DFT results

r²SCAN predicts that In2GaAl2Sb5 (Cm) (remark: doubtful: it includes the strain energy of another functional's geometry) has an energy of mixing from In3Al2Sb5 and Ga3Al2Sb5 in the Imm2 structure of 3.711 meV/atom.